Q: What does LAK on r2SCAN geometries give for an In atom (bonded to 5 O; to 6 O without the defect; 2.59 Å from the defect) at an O vacancy holding one H (charge -1; as H on metal; the missing O was bonded to 1 In, 1 Ga and 2 Zn; nearest metals Zn at 1.7 Å, Zn at 1.8 Å, Ga at 1.8 Å, In at 2.6 Å and Zn at 3.3 Å) in amorphous InGaZnO4 (cooled at 270 K/ps) (remark: such values missed their lab check, which had only other elements; a learned potential made the glass; it may ionize in a larger cell; metals trap two of the electrons, and in HSE06 such forms are almost never as stable as charge +1)?
A: The quadrupole coupling C_Q of ¹¹⁵In is -292 MHz.